Formula & Case & Theory & Remark & Result \\
\hline
InGaZnO4 (amorphous) & O atom (bonded to 2 Ga and 1 Zn; 3.83 Å from the defect) at an O vacancy holding one H (charge +1; as H on metal; the missing O was bonded to 1 Ga and 2 Zn; nearest metals Zn at 1.8 Å, Zn at 2.6 Å, Ga at 3.5 Å, Zn at 3.6 Å and Zn at 3.6 Å) & LAK on r2SCAN geometries & such values missed their lab check; a learned potential made the glass; includes a lasting rearrangement of the glass & nuclear quadrupole coupling constant C_Q of ¹⁷O 4.76 MHz \\
In-Ga-Zn oxide (amorphous, 5:1:6 metal atomic ratio) & O atom (bonded to 1 In and 2 Zn; 3.86 Å from the defect) at an O vacancy holding two H (charge 0; as two H on metals; the missing O was bonded to 3 In; nearest metals In at 2.0 Å, In at 2.4 Å, In at 2.5 Å, In at 2.6 Å and In at 3.1 Å) & HSE06 on r2SCAN geometries & such values missed their lab check; a learned potential made the glass; includes a lasting rearrangement of the glass & nuclear quadrupole coupling constant C_Q of ¹⁷O -3.21 MHz \\
In-Ga-Zn oxide (amorphous, 1:3:6 metal atomic ratio) & O atom (bonded to 1 In, 2 Ga and 1 Zn; 2.72 Å from the defect) at interstitial H (charge -1; as a hydroxyl; nearest metals Ga at 2.4 Å, Zn at 2.5 Å, Zn at 2.6 Å, Zn at 2.7 Å and Ga at 2.9 Å) & LAK on r2SCAN geometries & such values missed their lab check; a learned potential made the glass; metals trap two of the electrons, and in HSE06 such forms are almost never as stable as charge +1; includes a lasting rearrangement of the glass & nuclear quadrupole coupling constant C_Q of ¹⁷O -2.37 MHz \\
In-Ga-Zn oxide (amorphous, 1:3:2 metal atomic ratio) & O atom (bonded to 1 Ga and 2 Zn at 1.87 to 2.04 Å), quenched sample no. 7, free of defects & r2SCAN with semicore states & such values missed their lab check; a learned potential made the glass & nuclear quadrupole coupling constant C_Q of ¹⁷O 1.97 MHz \\
amorphous In-Ga-Zn oxide (In:Ga:Zn = 2:3:1) & O atom (bonded to 3 Ga; 3.57 Å from the defect) at an O vacancy (charge +2; the missing O was bonded to 1 In, 2 Ga and 1 Zn; nearest metals Ga at 1.9 Å, Ga at 2.2 Å, Zn at 2.3 Å, In at 2.7 Å and Ga at 3.0 Å) & LAK on r2SCAN geometries & such values missed their lab check; a learned potential made the glass & nuclear quadrupole coupling constant C_Q of ¹⁷O 4.91 MHz \\
In-Ga-Zn oxide (amorphous, 2:1:1 metal atomic ratio) & O atom (bonded to 2 In and 2 Zn at 2.04 to 2.15 Å), quenched sample no. 4, free of defects & HSE06 on r2SCAN geometries & such values missed their lab check; a learned potential made the glass; the sign means little, as η is near 1 & nuclear quadrupole coupling constant C_Q of ¹⁷O -3.87 MHz \\
In-Ga-Zn oxide (amorphous, 2:2:1 metal atomic ratio) & O atom (bonded to 1 In, 2 Ga and 1 Zn at 1.93 to 2.18 Å), quenched sample no. 3, free of defects & HSE06 on r2SCAN geometries & such values missed their lab check; a learned potential made the glass & nuclear quadrupole coupling constant C_Q of ¹⁷O 3.31 MHz \\
In-Ga-Zn oxide (amorphous, 4:2:3 metal atomic ratio) & O atom (bonded to 2 In and 2 Zn; 3.08 Å from the defect) at an O vacancy (charge +2; the missing O was bonded to 1 In, 1 Ga and 1 Zn; nearest metals Zn at 2.1 Å, Ga at 2.4 Å, In at 2.5 Å, In at 3.0 Å and Zn at 3.0 Å) & HSE06 on r2SCAN geometries & such values missed their lab check; a learned potential made the glass; the sign means little, as η is near 1 & nuclear quadrupole coupling constant C_Q of ¹⁷O -3.14 MHz \\
In-Ga-Zn oxide (amorphous, 5:1:3 metal atomic ratio) & O atom (bonded to 3 In and 1 Zn at 1.94 to 2.23 Å), quenched sample no. 4, free of defects & r2SCAN with semicore states & such values missed their lab check; a learned potential made the glass & nuclear quadrupole coupling constant C_Q of ¹⁷O -2.07 MHz \\
amorphous In-Ga oxide (In:Ga = 3:1) & O atom (bonded to 2 In and 1 Ga; to 3 In and 1 Ga without the defect; 2.92 Å from the defect) at interstitial H (charge +1; as a hydroxyl; nearest metals In at 2.4 Å, Ga at 2.7 Å, In at 2.7 Å, In at 2.8 Å and In at 2.9 Å) & LAK on r2SCAN geometries & such values missed their lab check; a learned potential made the glass & nuclear quadrupole coupling constant C_Q of ¹⁷O 2.80 MHz \\
Ga2O3 (amorphous) & O atom (bonded to 3 Ga at 1.85 to 1.99 Å) (the lower in coupling of 2 such), quenched sample no. 3, free of defects & HSE06 on r2SCAN geometries & such values missed their lab check; a learned potential made the glass; the sign means little, as η is near 1 & nuclear quadrupole coupling constant C_Q of ¹⁷O -5.02 MHz \\
amorphous In-Ga-Zn oxide (In:Ga:Zn = 1:2:1) & O atom (bonded to 1 In and 3 Zn; 3.37 Å from the defect) at an O vacancy (charge 0; the missing O was bonded to 1 In, 1 Ga and 1 Zn; nearest metals Ga at 1.6 Å, Zn at 1.8 Å, In at 2.0 Å, Zn at 3.4 Å and Ga at 3.5 Å) & r2SCAN & such values missed their lab check; a learned potential made the glass & nuclear quadrupole coupling constant C_Q of ¹⁷O -1.49 MHz; electric field gradient asymmetry parameter 0.56 \\
indium gallium oxide (amorphous, 1 In per 2 Ga) & O atom (bonded to 2 In and 1 Ga at 1.84 to 2.21 Å) (the higher in coupling of 2 such), quenched sample no. 2, free of defects & HSE06 on r2SCAN geometries & such values missed their lab check; a learned potential made the glass & nuclear quadrupole coupling constant C_Q of ¹⁷O 5.30 MHz \\
In-Ga-Zn oxide (amorphous, 3:1:2 metal atomic ratio) & O atom (of a hydroxyl; neighbours In at 2.17 Å (which has 6 O), In at 2.27 Å (5 O); H at 0.966 Å; 0.97 Å from the defect) at an O vacancy holding two H (charge +2; as one H on metal and a hydroxyl; the missing O was bonded to 2 In and 1 Ga; nearest metals Ga at 1.8 Å, In at 2.2 Å, In at 2.4 Å, Ga at 3.4 Å and Zn at 3.5 Å) & HSE06 on r2SCAN geometries & such values missed their lab check; a learned potential made the glass & nuclear quadrupole coupling constant C_Q of ¹⁷O -6.57 MHz; electric field gradient asymmetry parameter 0.53 \\
In-Ga-Zn oxide (amorphous, 1:4:1 metal atomic ratio) & O atom (bonded to 4 Ga; 3.02 Å from the defect) at interstitial H (charge +1; as a hydroxyl; nearest metals Ga at 2.4 Å, Ga at 2.5 Å, Ga at 2.6 Å, Ga at 2.6 Å and In at 2.7 Å) & HSE06 on r2SCAN geometries & such values missed their lab check; a learned potential made the glass & nuclear quadrupole coupling constant C_Q of ¹⁷O -2.51 MHz \\
amorphous In-Ga oxide (In:Ga = 2:1) & O atom (bonded to 1 In and 2 Ga; 3.42 Å from the defect) at an O vacancy (charge 0; the missing O was bonded to 1 In and 2 Ga; nearest metals Ga at 2.0 Å, In at 2.1 Å, Ga at 2.3 Å, In at 2.4 Å and In at 3.2 Å) & r2SCAN & such values missed their lab check; a learned potential made the glass & nuclear quadrupole coupling constant C_Q of ¹⁷O -2.56 MHz; electric field gradient asymmetry parameter 0.31 \\
gallium zinc oxide (amorphous, 5 Ga per 1 Zn) & O atom (bonded to 3 Ga; 2.98 Å from the defect) at an O vacancy holding one H (charge -1; as H on metal; the missing O was bonded to 3 Ga; nearest metals Ga at 1.6 Å, Ga at 1.8 Å, Ga at 2.1 Å, Ga at 3.4 Å and Ga at 3.4 Å) & r2SCAN & such values missed their lab check; a learned potential made the glass; metals trap two of the electrons, and in HSE06 such forms are almost never as stable as charge +1 & nuclear quadrupole coupling constant C_Q of ¹⁷O 6.08 MHz; electric field gradient asymmetry parameter 0.26 \\
In-Ga-Zn oxide (amorphous, 2:1:3 metal atomic ratio) & O atom (bonded to 1 In, 1 Ga and 1 Zn at 1.83 to 2.05 Å), quenched sample no. 2, free of defects & LAK on r2SCAN geometries & such values missed their lab check; a learned potential made the glass; the sign means little, as η is near 1 & nuclear quadrupole coupling constant C_Q of ¹⁷O 4.07 MHz \\
gallium zinc oxide (amorphous, 1 Ga per 2 Zn) & O atom (bonded to 2 Ga and 1 Zn; 3.49 Å from the defect) at an O vacancy (charge +2; the missing O was bonded to 1 Ga and 2 Zn; nearest metals Zn at 2.1 Å, Ga at 2.5 Å, Zn at 2.5 Å, Ga at 2.6 Å and Ga at 3.7 Å) & r2SCAN & such values missed their lab check; a learned potential made the glass & nuclear quadrupole coupling constant C_Q of ¹⁷O 4.63 MHz; electric field gradient asymmetry parameter 0.18 \\
In-Ga-Zn oxide (amorphous, 3:1:1 metal atomic ratio) & O atom (bonded to 2 Ga and 1 Zn; 3.33 Å from the defect) at an O vacancy (charge +2; the missing O was bonded to 2 In and 1 Ga; nearest metals Ga at 1.9 Å, In at 2.2 Å, In at 2.2 Å, In at 3.4 Å and In at 3.8 Å) & LAK on r2SCAN geometries & such values missed their lab check; a learned potential made the glass; includes a lasting rearrangement of the glass & nuclear quadrupole coupling constant C_Q of ¹⁷O 3.96 MHz \\
indium zinc oxide (amorphous, 1 In per 3 Zn) & O atom (bonded to 1 In and 3 Zn; to 4 Zn without the defect; 3.84 Å from the defect) at interstitial H (charge -1; as a hydroxyl; nearest metals Zn at 2.0 Å, Zn at 2.2 Å, Zn at 2.6 Å, In at 2.6 Å and Zn at 2.7 Å) & HSE06 on r2SCAN geometries & such values missed their lab check; a learned potential made the glass; it may ionize in a larger cell; metals trap two of the electrons, and in HSE06 such forms are almost never as stable as charge +1 & nuclear quadrupole coupling constant C_Q of ¹⁷O 3.50 MHz \\
In-Ga-Zn oxide (amorphous, 1:1:4 metal atomic ratio) & O atom (neighbours Zn at 1.93 Å (which has 4 O), Zn at 1.95 Å (4 O), Zn at 1.99 Å (4 O), Zn at 2.03 Å (3 O); 2.96 Å from the defect) at an O vacancy (charge 0; the missing O was bonded to 1 In, 1 Ga and 1 Zn; nearest metals In at 1.1 Å, Zn at 1.8 Å, Ga at 2.9 Å, Zn at 3.1 Å and Zn at 3.3 Å) & r2SCAN & such values missed their lab check; a learned potential made the glass & nuclear quadrupole coupling constant C_Q of ¹⁷O 1.43 MHz; electric field gradient asymmetry parameter 0.32 \\
amorphous In-Ga-Zn oxide (In:Ga:Zn = 2:1:2) & O atom (bonded to 1 In and 3 Zn; 3.35 Å from the defect) at an O vacancy holding two H (charge +2; as one H on metal and a hydroxyl; the missing O was bonded to 3 In and 1 Ga; nearest metals Ga at 1.8 Å, In at 2.3 Å, In at 2.5 Å, In at 2.5 Å and Ga at 3.6 Å) & r2SCAN & such values missed their lab check; a learned potential made the glass & nuclear quadrupole coupling constant C_Q of ¹⁷O -4.26 MHz; electric field gradient asymmetry parameter 0.52 \\
In-Ga-Zn oxide (amorphous, 1:1:2 metal atomic ratio) & O atom (bonded to 1 In, 1 Ga and 2 Zn at 1.98 to 2.21 Å), quenched sample no. 2, free of defects & LAK on r2SCAN geometries & such values missed their lab check; a learned potential made the glass & nuclear quadrupole coupling constant C_Q of ¹⁷O 1.52 MHz \\